DFT results

* MnFeAl (P4/nmm), (102) surface: r2SCAN meta-GGA work function φ 4.29 eV
* LiO4Ti2 spinel: r2SCAN meta-GGA (remark: the magnetic order is undecided) net magnetic moment μ 0.08 μ_B/atom
* Mg2AgCd8 (P4/mmm): r2SCAN meta-GGA calculated band gap 0.00 eV
* tetragonal Ag2GeHgSe4 (I-42m): HSE06 hybrid DFT HSE06 bulk modulus 49.7 GPa, shear modulus (HSE06) 16 GPa, HSE06 Young's modulus 44 GPa
* monoclinic CaLaO4 (Cm): r²SCAN+rVV10 theoretical density 4.45 g/cm3, decomposition energy ΔEd (compound minus competing phases) 125 meV per atom, E_coh per atom 5.56 eV per atom
* antiperovskite OSnYb3: r²SCAN+rVV10 net magnetic moment μ 0.00 μ_B/atom
* InAl3N4 (Cm), (10-1) surface: r2SCAN meta-GGA surface energy per unit area 1.94 J/m^2
* alpha-diniobium carbide(102) slab (Pnma): r2SCAN meta-GGA surface energy per unit area 3.14 J/m^2